Computed values

Crystal & Symmetry & Theory & Width of hyperbolic range [eV] & Mean interband ε2 from 800 to 2500 nm \\
\hline
CaIrP & I4$_1$md & r2SCAN meta-GGA & 0.00 & 32 \\
BaGe$_2$NiPt & I$\bar{4}$m2 & r2SCAN meta-GGA & 0.00 & 19 \\
Ca$_2$GeRh$_4$Sb$_3$ & P$\bar{4}$m2 & r2SCAN meta-GGA & 0.00 & 39 \\
Ca$_3$LaPd$_8$ & R3m & r2SCAN meta-GGA & 0.00 & 34 \\
Ag$_2$BaIn & P6$_3$/mmc & r2SCAN meta-GGA & 0.00 & 27 \\
AgRu$_3$Sc$_4$ & P4/mmm & r2SCAN meta-GGA & 0.00 & 33 \\
Cu$_3$NiZn$_4$ & P4/mmm & r2SCAN meta-GGA & 0.00 & 19 \\
C$_2$NO$_2$Ti$_6$ & C2/m & r2SCAN meta-GGA & 0.00 & 43 \\
AcScPd2Ga2 & P-3m1 & r2SCAN meta-GGA & 0.00 & 37 \\
ScZn2In & Amm2 & r2SCAN meta-GGA & 0.00 & 37 \\
GaMg$_2$ & P$\bar{6}$2m & r2SCAN meta-GGA & 0.00 & 41 \\
Hf$_3$Pd$_4$Zn$_4$ & Immm & r2SCAN meta-GGA & 0.00 & 46 \\
Cu$_8$Ge$_2$Zn & Immm & r2SCAN meta-GGA & 0.00 & 46 \\
Ba3Zn8Al3 & Immm & r2SCAN meta-GGA & 0.00 & 40 \\
Ag2Au3F6 & R-3c & r2SCAN meta-GGA & 0.12 & 1.8 \\
Cd$_2$Y & P6/mmm & r2SCAN meta-GGA & 0.00 & 20 \\